Calculated properties

1. amorphous InGaZnO4 quenched at 270 K/ps, In atom (neighbours O at 2.09, 2.12, 2.21, 2.26 and 2.27 Å; nearest metal Ga at 2.93 Å; 2.42 Å from the defect) at an O vacancy holding one H (charge 0; as H on metal; the missing O was bonded to 1 In, 1 Ga and 2 Zn; nearest metals Ga at 1.8 Å, Zn at 2.1 Å, In at 2.4 Å, Zn at 2.6 Å and Ga at 2.6 Å): DFT-r2SCAN (remark: a learned potential made the glass; this form is never the stable one in HSE06) s-projected atomic spin population (PAW sphere) 0.053 electrons, p spin population ρp inside the atom's PAW sphere 0.064 electrons, local d spin magnetization in the PAW sphere 0.015 electrons